Crystal	System	Method	Remark	Length of the shortest silicon–silicon bond [Å]	Longest Si–Si bond length [Å]	Bond length between surface Si and adsorbate Al [Å]
bare Si(100), with buckled dimers (p(2×2))	surface Si atom (bonded to 3 Si, and to Al of the adsorbate; 0.2 Å below the adsorbate-free surface's top heavy atom) beside intact adsorbed AlMe2(OiPr), coverage 0.85 per nm²	r2SCAN+rVV10	at best metastable, as a reacted form is lower	2.35	2.41	2.51